Calculated properties

## SrLuCuSe3 [Cmcm, #63], sulfur replacing selenium (5-fold site), sublattice concentration 1/18
r2SCAN results
substitution energy E_sub: -0.3 eV

## Y2RuNiGa4 [Amm2, #38], tantalum replacing yttrium (next to 10 Ga and 3 Ni), sublattice concentration 1/8
BEEF-vdW results
remark: doubtful: it includes the strain energy of another functional's geometry
substitution energy E_sub: 1.9 eV